Computed values

amorphous gallium zinc oxide with an atomic Ga:Zn ratio of 1:2, Zn atom (bonded to 5 O; to 4 O without the defect; 2.69 Å from the defect) at interstitial H (charge -1; as a hydroxyl; nearest metals Ga at 2.3 Å, Zn at 2.4 Å, Zn at 2.6 Å, Zn at 2.7 Å and Zn at 3.0 Å) by HSE06 on r²SCAN geometries (remark: such values missed their lab check; a learned potential made the glass; metals trap two of the electrons, and in HSE06 such forms are almost never as stable as charge +1; includes a lasting rearrangement of the glass) -> ⁶⁷Zn NMR quadrupolar coupling parameter C_Q -14.0 MHz
amorphous In-Ga-Zn oxide (In:Ga:Zn = 1:1:2), Zn atom (bonded to 4 O; 2.49 Å from the defect) at an O vacancy holding two H (charge 0; as two H on metals; the missing O was bonded to 1 In, 1 Ga and 2 Zn; nearest metals In at 2.1 Å, Zn at 2.1 Å, Zn at 2.1 Å, Ga at 2.5 Å and Zn at 3.4 Å) by HSE06 on r²SCAN geometries (remark: such values missed their lab check; a learned potential made the glass) -> ⁶⁷Zn NMR quadrupolar coupling parameter C_Q -17.1 MHz
amorphous gallium zinc oxide with an atomic Ga:Zn ratio of 1:5, Zn atom (bonded to 5 O; 3.90 Å from the defect) at an O vacancy (charge 0; the missing O was bonded to 2 Ga and 1 Zn; nearest metals Ga at 1.5 Å, Ga at 1.5 Å, Zn at 2.1 Å, Zn at 3.0 Å and Zn at 3.4 Å) by r2SCAN (remark: such values missed their lab check; a learned potential made the glass; the sign means little, as η is near 1) -> ⁶⁷Zn NMR quadrupolar coupling parameter C_Q -18.0 MHz, EFG asymmetry parameter η 0.91
amorphous indium zinc oxide with an atomic In:Zn ratio of 1:2, Zn atom (bonded to 4 O; 2.97 Å from the defect) at interstitial H (charge +1; as a hydroxyl; nearest metals Zn at 2.4 Å, Zn at 2.5 Å, In at 2.7 Å, In at 2.7 Å and Zn at 3.0 Å) by LAK on r²SCAN geometries (remark: such values missed their lab check; a learned potential made the glass; the sign means little, as η is near 1) -> ⁶⁷Zn NMR quadrupolar coupling parameter C_Q -22.2 MHz
amorphous gallium zinc oxide with an atomic Ga:Zn ratio of 1:1, Zn atom (bonded to 4 O; 2.72 Å from the defect) at interstitial H (charge -1; as a hydroxyl; nearest metals Zn at 2.6 Å, Ga at 2.6 Å, Zn at 2.7 Å, Zn at 2.8 Å and Ga at 2.9 Å) by r2SCAN (remark: such values missed their lab check; a learned potential made the glass; metals trap two of the electrons; the sign means little, as η is near 1) -> ⁶⁷Zn NMR quadrupolar coupling parameter C_Q 21.4 MHz, EFG asymmetry parameter η 0.93
amorphous In-Ga-Zn oxide (In:Ga:Zn = 2:1:3), Zn atom (bonded to 3 O and 1 H; to 4 O without the defect; 1.68 Å from the defect) at an O vacancy holding two H (charge 0; as two H on metals; the missing O was bonded to 1 Ga and 3 Zn; nearest metals Zn at 1.9 Å, Zn at 2.0 Å, Zn at 2.5 Å, Ga at 3.2 Å and Zn at 3.3 Å) by LAK on r²SCAN geometries (remark: such values missed their lab check; a learned potential made the glass) -> ⁶⁷Zn NMR quadrupolar coupling parameter C_Q 11.9 MHz
amorphous indium zinc oxide with an atomic In:Zn ratio of 1:5, Zn atom (bonded to 4 O; 3.21 Å from the defect) at an O vacancy (charge 0; the missing O was bonded to 4 Zn; nearest metals Zn at 1.7 Å, Zn at 1.8 Å, Zn at 1.9 Å, Zn at 2.1 Å and Zn at 3.2 Å) by HSE06 on r²SCAN geometries (remark: such values missed their lab check; a learned potential made the glass; it may ionize in a larger cell) -> ⁶⁷Zn NMR quadrupolar coupling parameter C_Q -14.1 MHz
amorphous indium zinc oxide with an atomic In:Zn ratio of 1:3, Zn atom (bonded to 4 O; 2.20 Å from the defect) at an O vacancy (charge +2; the missing O was bonded to 1 In and 3 Zn; nearest metals Zn at 2.2 Å, Zn at 2.2 Å, In at 2.6 Å, Zn at 2.6 Å and Zn at 3.5 Å) by LAK on r²SCAN geometries (remark: such values missed their lab check; a learned potential made the glass) -> ⁶⁷Zn NMR quadrupolar coupling parameter C_Q 21.0 MHz
amorphous indium zinc oxide with an atomic In:Zn ratio of 2:1, Zn atom (bonded to 5 O at 1.89 to 2.27 Å), defect-free, melt-quenched sample 6 by HSE06 on r²SCAN geometries (remark: such values missed their lab check; a learned potential made the glass) -> ⁶⁷Zn NMR quadrupolar coupling parameter C_Q -29.1 MHz
amorphous InGaZnO4 (cooled at 3 K/ps), Zn atom (bonded to 4 O; 3.89 Å from the defect) at an O vacancy holding one H (charge -1; as H on metal; the missing O was bonded to 2 In and 2 Zn; nearest metals In at 1.7 Å, Zn at 1.9 Å, In at 2.1 Å, Zn at 2.4 Å and Ga at 3.4 Å) by HSE06 on r²SCAN geometries (remark: such values missed their lab check; a learned potential made the glass; it may ionize in a larger cell; metals trap two of the electrons, and in HSE06 such forms are almost never as stable as charge +1) -> ⁶⁷Zn NMR quadrupolar coupling parameter C_Q 12.7 MHz
In-Ga-Zn oxide (amorphous, 1:3:6 metal atomic ratio), Zn atom (bonded to 4 O; 3.90 Å from the defect) at an O vacancy (charge +2; the missing O was bonded to 4 Zn; nearest metals Zn at 2.1 Å, Zn at 2.6 Å, Zn at 2.8 Å, Zn at 2.9 Å and Ga at 3.5 Å) by HSE06 on r²SCAN geometries (remark: such values missed their lab check; a learned potential made the glass) -> ⁶⁷Zn NMR quadrupolar coupling parameter C_Q 27.6 MHz
In-Ga-Zn oxide (amorphous, 1:1:4 metal atomic ratio), Zn atom (bonded to 4 O; 3.24 Å from the defect) at an O vacancy holding two H (charge +2; as one H on metal and a hydroxyl; the missing O was bonded to 2 In and 2 Zn; nearest metals In at 1.9 Å, Zn at 2.1 Å, Zn at 2.2 Å, Ga at 3.1 Å and In at 3.2 Å) by LAK on r²SCAN geometries (remark: such values missed their lab check; a learned potential made the glass) -> ⁶⁷Zn NMR quadrupolar coupling parameter C_Q 40.0 MHz